DFT results

crystal & space group & functional & orbital-resolved DOS at E_F for Ta 5d (eV⁻¹ per Ta atom) & orbital-resolved DOS at E_F for Nb 4d (eV⁻¹ per Nb atom) & orbital-resolved DOS at E_F for Si 3p (eV⁻¹ per Si atom) \\
\hline
orthorhombic TaNbSi & Fmmm, orthorhombic & r2SCAN & 0.61 & 0.72 & 0.053 \\